formula, space group, system, method, V_rel(pair) − ΣV_rel(isolated defects) [Å³], max. displacement of a matrix atom [angstrom], O Bader charge [e], minimum O-Cu distance [angstrom], S Bader charge [e], minimum S-Cu distance [angstrom]
copper (Cu), "Fm-3m, cubic", "interstitial oxygen atom paired with a substitutional sulfur atom on the copper site, supercell: 108 sites, separation: 3.19 Å, shared host neighbors: none, Cu neighbors of O: 6", r2SCAN, 0.4, 0.26, -1.15, 1.93, -0.74, 2.37